{"compound": "bare Cu(111) surface", "system": "surface Cu atom (bonded to 9 Cu, and to In of the adsorbate; level with the adsorbate-free surface's top heavy atom; one of 3 alike) beside the adsorbed product of the step InMe3 → InMe2* + Me*, coverage = 1.14/nm2", "method": "RPBE ΔSCF on r2SCAN+rVV10 geometries", "remark": "its lab check passed, but had no case like this; the product may have lower forms", "core-level Cu 2p3/2 binding energy (from the Fermi level, calibrated to one measured line) [eV]": 932.75, "core-level Cu 2p3/2 binding-energy shift (relative to the substrate's own line) [eV]": -0.06}